DFT results

lead(II) selenide (Cmcm), +2.4% uniaxial strain along [100], other dimensions held / DFT-LDA / E_strain 4.497 meV per atom / uniaxial stress σ (positive in tension) 2.138 GPa
TiSiC2 (P63mc), +1.6% uniaxial strain along [0001] / DFT (PBEsol) / E_strain 1.476 meV per atom / uniaxial stress σ (positive in tension) 2.955 GPa
BAl3As4 (Amm2), -1.5% biaxial strain in the (100) plane / GFN1-xTB (tight binding) / E_strain 4.146 meV per atom / mean in-plane stress (negative in compression) -2.261 GPa
InGa5P6 (Cm), +3% biaxial strain in the (001) plane / GFN1-xTB (tight binding) / E_strain 13.44 meV per atom / mean in-plane stress (negative in compression) 3.053 GPa
K2SnTe3 (Cmce), -2.25% biaxial strain in the (010) plane / DFT (PBE) / E_strain 4.431 meV per atom / mean in-plane stress (negative in compression) -0.803 GPa
α-silicon nitride, +3% shear strain between [1-100] and [0001] / DFT (PBE) / E_strain 3.750 meV per atom / shear stress σs 3.747 GPa
SnPb2S3 (I4/mmm), -1.5% uniaxial strain along [001] / PET-OMAD-S (machine-learned potential) / E_strain 2.589 meV per atom / uniaxial stress σ (positive in tension) -2.272 GPa
SnGe2SiO8 (Pmmm), -1% uniaxial strain along [010] / MACE-MPA-0+D3(BJ) (machine-learned potential) / E_strain 1.253 meV per atom / uniaxial stress σ (positive in tension) -4.124 GPa